Simulation summary

Task: estimate the AM05 result for MgCdHg3Te5 in Imm2 (remark: doubtful: the gap is so narrow that the bands may be inverted).
Answer: directional harmonic mean hole mass ⟨1/m<sub>h</sub>*⟩⁻¹ 0.066 m0